Task: estimate the r2SCAN+rVV10 result for VSbO4 (space group Pna21).
Answer: computed minimum direct energy gap 1.71 eV